| formula | space group | case | theory | remark | formation energy [eV] |
|---|---|---|---|---|---|
| BaPtP2 | P2/m | neutral barium vacancy, 32-atom cell, chemical potentials of the pure elements | optPBE-vdW | doubtful: it includes the strain energy of another functional's geometry | 3.23 |